First-principles data

- GaEt3 adsorbed on bare Ti(0001), coverage 0.84 per nm², reacted: split into GaC2H5 (on Ti), 2 × C2H2 (on Ti) and 6 × H (on Ti), 2 Ga-C and 6 C-H bonds opened: vdW-DF2 (remark: the same calculation in r2SCAN+rVV10 missed its lab check; other products may be lower) reactive chemisorption energy, gas-phase reference (negative = exothermic) -8.01 eV